Crystal & Symmetry & Functional & Result \\
\hline
Ir2TiHfSi4 & Pm, No. 6 & optB88-vdW & DOS near E_F (about ±0.2 eV) 0.541 states/eV per atom \\
AuInMn3O8 & Cm & vdW-DF-cx & volume per atom 11 Å³ per atom \\